DFT results

P-4m2 InGaP2(112) [zincblende (110)] on Pnnm PtO2(100)
functional: r²SCAN+rVV10
W_sep: 2.58 J/m^2
closest atomic contact across the interface: 1.63 Å
interface dipole: -2.12 eV

interface between iridium(001) and zinc oxide (10−10)
functional: r²SCAN+rVV10
interfacial separation: 2.05 Å

interface between bismuth(0001) and graphite-structured carbon(0001)
functional: r²SCAN+rVV10
interfacial separation: 3.73 Å

interface between zirconium(0001) and zinc fluoride (110)
functional: r²SCAN+rVV10
remark: the interface didn't stay intact
interfacial separation: 1.01 Å

CdxMg1−xTe (x = 0.5625)/indium antimonide heterojunction on a (110) InSb substrate
functional: HSE06 + SOC
remark: this method failed a lab check: barrier for electrons
electron barrier from Cd0.5625Mg0.4375Te into InSb: -0.803 eV

tantalum nitride (10-10) (P-6m2)/monoclinic tantalum triselenide (001) junction
functional: r²SCAN+rVV10
W_sep: 0.41 J/m^2
closest atomic contact across the interface: 2.94 Å
ΔΦ (TaN relative to TaSe3): -0.23 eV

amorphous Ga0.6Y0.4O1.29N0.14 on 4H-SiC
functional: r²SCAN with hybrid band edges
remark: a learned potential made the glass
hole injection barrier: 1.814 eV

hafnium dihydride/β-Ga2O3(100) contact
functional: r2SCAN
interfacial energy per unit area (γ_int): -3.01 J/m^2